CoCuAl [Imma], at 8 GPa by DFT-PBEsol => average volume per atom 11.7 Å³ per atom
SbB3N4 [Pmm2] by PBE+D3(BJ) => density 3.329 g cm⁻³, average nearest-neighbor distance 1.482 Å, lattice constant a 2.637 Å, unit-cell parameter b 6.454 Å, cell parameter along the c axis 6.160 Å, average nearest-neighbor distance at the 3-coordinate Sb site 2.242 Å